First-principles data

HfZrO4 [P-1], K on Hf's site, an ordered alloy by DD-RSH-CAM → nearest-neighbour K–O distance, charge state +1 2.33 Å, off-center displacement of K (charge state +1) 0.68 Å, nearest-neighbour K–O distance, charge state 0 2.31 Å, off-center displacement of K (charge state 0) 0.23 Å, nearest-neighbour K–O distance, charge state -1 2.31 Å, off-center displacement of K (charge state -1) 0.20 Å
wurtzite GaN [P63mc], Cd on Ga's site next to In on Ga's site, charge +1, spin 1, about C1 symmetry, nucleus: Ga with 4 N at 1.93 to 1.96 Å, 1.96 Å from the atom with the most spin by hybrid DFT (HSE06) (remark: the isotropic part lacks core polarization) → isotropic hf interaction constant a of ⁶⁹Ga -45.8 MHz, dipolar hyperfine coupling T(⁶⁹Ga) (A∥ = A_iso + 2T) 1.33 MHz
gas-phase dissociation GaCl2(OiPr) → GaCl2 + OiPr by CCSD(T)//ωB97X-D3(BJ) (remark: not checked against measurements) → bond dissociation energy D_0 3.94 eV
O vacancy in amorphous In–Ga–Sn–O with a cation ratio In:Ga:Sn of 1:1:1 by HISS (remark: a learned potential made the glass; leaves out levels buried in the valence band; some of its traps are shallow in r2SCAN, and may ionise in a larger cell) → site-to-site spread (SD) of the occupied defect Kohn-Sham eigenvalue, charge state 0 0.45 eV
bare zinc-blende ZnS(110), surface Zn atom (bonded to 3 S, and to Cl of the adsorbate; level with the adsorbate-free surface's top heavy atom) beside reacted SiCl4 (split into Cl3Si (on S and Zn) and Cl (on Zn)), surface concentration Γ = 0.82 nm⁻² by HSE06 ΔSCF on r²SCAN+rVV10 geometries (remark: its lab check passed, but had no case like this; its calibration, in a metal, may not carry over; other products may be lower) → Zn 2p3/2 binding energy (referenced to the vacuum level of the adsorbate-free surface, calibrated to one measured line) 1027.36 eV
alpha-quartz SiO₂, pair made of a Si vacancy defect and a substitutional P impurity at the Si site, total magnetic moment 2 μB for q = +1 and 1 μB for q = 0 by HISS + one-dimensional multiphonon theory with HSE06 coupling (remark: one vibration describes it poorly; other routes probably dominate; such values missed their lab check badly, and real capture can be far faster) → σ_n (direct multiphonon, 300 K, q = +1) 1.7e-16 cm²
interstitial O near the interface of amorphous HfO2 on amorphous Al2O3, 0.1 Å into the amorphous Al2O3 from interface 2, bonded to 1 Al + 2 Hf + 1 O at charge 0, bonded to 1 Al + 2 Hf at charge -2 by DFT (r2SCAN) (remark: one site in one model; not converged with the cell's size; the same calculation in HSE06 missed its lab check) → (0/-2) charge transition level above the VBM of amorphous HfO₂ 0.90 eV
a-InZnO (In:Zn = 1:3), Zn atom (bonded to 5 O at 2.02 to 2.13 Å), no defects, quench #5 by r²SCAN with semicore states (remark: such values missed their lab check; a learned potential made the glass; the sign means little, as η is near 1) → ⁶⁷Zn NMR quadrupolar coupling parameter C_Q 5.8 MHz
a-GaZnO (Ga:Zn = 1:1), Zn atom (neighbours O at 1.92, 1.95, 2.02 and 2.11 Å; nearest metal Ga at 2.83 Å; 3.29 Å from the defect) at an O vacancy (charge +2; the missing O was bonded to 3 Ga; nearest metals Ga at 1.8 Å, Ga at 1.8 Å, Ga at 2.3 Å, Zn at 3.3 Å and Zn at 3.4 Å) by HSE06 ΔSCF on r²SCAN geometries (remark: not checked against measurements; a learned potential made the glass; includes a lasting rearrangement of the glass; without the cell's charged background, about 0.2 eV higher per unit of positive charge) → Zn 2p core-level binding energy shift relative to the Zn average in the defect-free film 0.51 eV
the reaction Cu(hfac)(cod)* → Cu(CF3C(O)CC(CF3)O)(cod)* + H* on Al-terminated θ-CuAl2(001) precovered with 1.6 hfac per nm², 1.83 nm² cell, cod: 1,5-cyclooctadiene, hfac: hexafluoroacetylacetonate by harmonic transition-state theory on optB88-vdW//rev-vdW-DF2 (remark: the same calculation in rev-vdW-DF2 missed its lab check on clean surfaces' barriers; the surface itself rearranges; the layer rearranges into a higher form than its reference, and a lower one may exist; may be too fast, as any rise to the separated fragments isn't counted) → common logarithm of the reaction probability per surface collision from the gas phase at 300 °C, layer blocking not included 0.0
vacuum-separated HfO₂ (001) slab containing 6 cation planes and constructed from the antipolar orthorhombic structure (space group Pbca), -1.5% biaxially strained bare slab, indexed to a 10.0 × 5.2 × 5.0 Å cell by r²SCAN+rVV10 (remark: not checked against measurements; it may have no barrier to the lower form; only metastable) → tensile (+) or compressive (−) surface stress along the cell's 5.14 Å axis -0.71 N/m, τ_⊥ (surface stress normal to the 5.14 Å cell edge, tension positive) 2.41 N/m, magnitude of the surface shear stress along the 5.14 Å cell edge 0.01 N/m
V_As–2H complex near the Al₂O₃/cation-terminated In₀.₅Ga₀.₅As(001) interface, 2.0 Å beneath interface 1 in In₀.₅Ga₀.₅As, upper cation-terminated (001) In₀.₅Ga₀.₅As–Al₂O₃ interface by DFT (r2SCAN) (remark: one site in one model; includes a wider rearrangement of the stack; not checked against measurements) → reaction energy ΔE of passivation by atom exchange with H₂ molecules, for a Fermi level in the middle of the In₀.₅Ga₀.₅As band gap (ΔE < 0 if exothermic) 0.07 eV
amorphous InGaZnO₄ quenched at 270 K/ps, metal with a share of the trapped electrons at interstitial H (charge -1; with two electrons trapped on metals) by r²SCAN ΔSCF (remark: not checked against measurements; a learned potential made the glass; some sites may ionize in a larger cell; some sites aren't minima in HSE06; some sites include a lasting rearrangement of the glass; most sites are probably less stable than at charge +1) → 1σ spread of the In 3d core-level binding-energy shift over 38 sites where that atom is In 0.26 eV
wurtzite ZnO [P6₃mc], substitutional Pd impurity at the Zn site, charge -1, spin 1/2, about Cs symmetry, nucleus: O with 3 Zn at 1.90 to 1.91 Å, 2.61 Å from the atom with the most spin by DD-PBE0 on HSE06 geometries → ¹⁷O Fermi contact term -2.56 MHz, anisotropic part b of the ¹⁷O hyperfine interaction (A∥ = a_iso + 2b) -1.50 MHz, ¹⁷O quadrupolar coupling constant C_Q 3.07 MHz, Voronoi atomic spin population ρ 0.005 electrons
non-crystalline In–Ga–Zn oxide with [In]:[Ga]:[Zn] = 2:3:1, Ga atom (bonded to 4 O; 1.71 Å from the defect) at an O vacancy holding one H (charge +1; as H on metal; the missing O was bonded to 2 Ga and 1 Zn; nearest metals Ga at 1.7 Å, Ga at 1.7 Å, Zn at 2.6 Å, Ga at 3.5 Å and Zn at 3.5 Å) by DFT (r2SCAN) (remark: such values missed their lab check; a learned potential made the glass; includes a lasting rearrangement of the glass) → nuclear quadrupole coupling constant C_Q of ⁷¹Ga 10.9 MHz, electric-field-gradient (EFG) asymmetry η 0.26
monoclinic ZrO₂, pair made of a substitutional Nb impurity at the Zr site and a substitutional Ge impurity at the Zr site, charge -2, spin 1/2, about C1 symmetry, nucleus: O with 1 Ge at 1.98 Å, 1 Nb at 2.00 Å and 1 Zr at 2.05 Å, 2.0 Å from the atom with the most spin by hybrid DFT (HSE06) → principal component of A(¹⁷O) with the smallest absolute value 0.28 MHz, intermediate-magnitude principal value of the ¹⁷O hyperfine tensor 3.82 MHz, largest-magnitude principal value of the ¹⁷O hyperfine tensor 4.59 MHz, core spin-polarisation contribution to A_iso(¹⁷O) -1.20 MHz
H-terminated InN(0001) apart from the reaction site, reaction H2O(g) + C2H5* → OH* + C2H6(g) (exchange with a surface group; the molecule's H atom bonds to the surface group's C atom, and the rest of the molecule stays on the surface) at a surface In atom, 3/4 ML H, with an H-terminated In neighbour, 1.30 nm² supercell by r²SCAN+rVV10 → change in activation energy on including ZPE, with the adsorbed state as the initial state -0.12 eV, zero-point energy correction to the transition-state energy relative to the separated reactants -0.02 eV, zero-point energy correction to the adsorption energy before reaction 0.10 eV, zero-point vibrational energy (ZPVE) correction to the reaction energy between separated reactants and separated products 0.06 eV
gaseous Mo(CO)5(py)⁺, doublet, cation of: pentacarbonyl(pyridine)molybdenum by ωB97X-D3(BJ) → smallest molybdenum–carbon internuclear separation (central atom to ligand) 2.075 Å, longest centre–ligand distance r_max(Mo–C) 2.097 Å, Mo–N distance 2.233 Å, minimum C-Mo-C angle 85 °, max. bond angle C-Mo-C 179 °, C-Mo-N bond angle (min.) 91 °
Zr-site Ag in amorphous Zr₄₁Si₁₁N₄₈, site-averaged by DFT (r2SCAN) (remark: not checked against measurements; a learned potential made the glass; some hops don't start from their lowest state; other atoms move most in some hops; sites were chosen for an easy hop of the host's atom) → E_m (hop into adjacent Zr vacancy) 0.19 eV
OH adsorbed on bare anatase TiO2(001), coverage 0.78 per nm², intact by RPBE-D3//r²SCAN+rVV10 (remark: not checked against measurements; the real surface's reconstruction is left out; the surface is metastable, as it has a lower form; a bond of the surface opens) → adsorption energy E_ads (negative = exothermic) -2.08 eV
cubic Ta [Im3̄m], Zn interstitial by PBEsol on r²SCAN geometries (remark: not checked against measurements) → Zn defect formation energy (reference: elemental bulk Zn) 4.13 eV
(Li, Y) co-doped layered hexagonal ZnO with 16.7% Li and 16.7% Y on the cation sites, layers held flat, unstressed, disorder represented by a single Zn₃₂Li₈Y₈O₄₈ quasirandom cell by DFT (r2SCAN) (remark: not checked against measurements) → a-axis lattice constant 3.497 Å, c lattice parameter 4.543 Å
Ba,Mo-codoped polar orthorhombic HfO₂ (Pca2₁) with 6.25% Ba and 6.25% Mo on the cation sites, 0 GPa, one Hf₂₈Ba₂Mo₂O₆₄ quasirandom supercell, lowest of the unconstrained ferroelectric switching paths found, 32 formula units by r²SCAN+rVV10 (remark: not checked against measurements; the saddle is unconfirmed) → activation barrier for ferroelectric switching 5.8 meV per formula unit
alpha-quartz GeO2 [P3121], Cl on O's site next to a vacancy of O, in the lowest form on its migration path by DFT-PBEsol (remark: the pair may not be bound; a rival form or path lies close; depends on the cell's size; not checked against measurements) → relaxation volume at charge +3, Fermi level at the top of the valence band -0.7 Å^3, relaxation volume for q = +3, E_F at the CBM 14.3 Å^3
bare ZrN(100), ordered monolayer of the carboxylic acid C11H5F17O2 (R-COOH → RCOO* + ½ H2, R = 1H,1H,2H,2H-perfluorodecyl), 3.18 molecules per nm², 2 per cell by rev-vdW-DF2 (remark: not checked against measurements) → per-molecule reaction energy ΔE_r (from the uncoated surface and gaseous reactant, ΔE_r < 0 favorable) -3.50 eV, area-normalized reaction energy with respect to the uncoated substrate and the vapor (negative values favorable) -11.1 eV/nm², φ (uncoated substrate) 2.73 eV
SiH3 adsorbed on Si-terminated PtSi(011) (axes b < a < c) precovered with 4.4 PF3 per nm², 1.58 nm² cell by RPBE//rev-vdW-DF2 (remark: the same calculation in rev-vdW-DF2 missed its lab check on clean surfaces; the layer rearranges into a lower form than its reference; an adsorbed state may be short-lived; the search may have missed a lower arrangement of the layer) → E_form using SiH₄ gas and H₂ gas as references -0.21 eV, ΔE_ads relative to the clean surface (positive = weaker adsorption) 0.39 eV
reaction Ru(acac)3* → Ru(acac)2* + acac* on Al-terminated RuAl(100) precovered with 4.3 C2H5 per nm², 1.61 nm² cell, acac: acetylacetonate by r²SCAN+rVV10//rev-vdW-DF2 (remark: the same calculation in rev-vdW-DF2 missed its lab check on clean surfaces' barriers; a lower path may have been missed; only an estimate, as no saddle converged) → activation energy from the adsorbed reactant 1.88 eV, apparent activation barrier, referenced to the gas-phase reactant 0.90 eV
heavily doped GaP (F-43m) with 3.12% substitution of Ga by Be ([Be] = 7.7×10²⁰ cm⁻³), neutral impurities periodically arranged on sites of -43m symmetry, cell dimensions from r2SCAN for the undoped crystal by DFT (r2SCAN) (remark: not checked against measurements) → average distance from Be to its nearest neighbors 2.215 Å, off-site displacement of the beryllium atom 0.00 Å, average first-shell distance around the replaced atom in the undoped lattice 2.361 Å
the reaction CH2N* → HCN* + H* on Al/Cu-terminated η2-CuAl(001) (axes b < c < a) by r²SCAN+rVV10//rev-vdW-DF2 (remark: the same calculation in rev-vdW-DF2 missed its lab check) → activation energy from the adsorbed reactant 1.42 eV
CF₃C(O)CC(CF)O* dissociation into CF₃C(O)CCO* and CF* on Rh(100) by harmonic transition-state theory on optB88-vdW//rev-vdW-DF2 (remark: the same calculation in rev-vdW-DF2 missed its lab check on barriers) → log10 of the forward rate constant in s⁻¹ at 200 °C 4.8, log10 of the forward rate constant in s⁻¹ at 300 °C 6.4, log10 of the forward rate constant in s⁻¹ at 400 °C 7.5, log10(k_rev/s⁻¹) at 300 °C, per site at unit coverages 1.4
an O vacancy with added 2 F near the interface of amorphous Al2O3 on amorphous InGaZn4O7, 0.2 Å into the amorphous InGaZn4O7 from interface 2 by hybrid DFT (HSE06) (remark: one site in one model; a lower structure may be missing; not checked against measurements) → E_bind (>0 if bound) with respect to 2 separate F_i at 7.0 Å inside a-InGaZn₄O₇, E_F at the a-InGaZn₄O₇ valence-band maximum 1.67 eV, binding energy (positive if bound) relative to 2 separate atoms of interstitial F 7.0 Å into the amorphous InGaZn₄O₇, Fermi level at mid-gap of amorphous InGaZn₄O₇ 1.67 eV
orthorhombic TiSi [Pnma], P interstitial, alternative low-energy configuration, P coordinated to 4 Ti and 2 Si, 1.85 Å from the closest Ti site of the defect-free lattice by r²SCAN+rVV10 on rescaled r²SCAN geometries (remark: not checked against measurements) → energy relative to the most stable r2SCAN site (P with 4 Ti and 4 Si neighbors) excluding zero-point energy 0.15 eV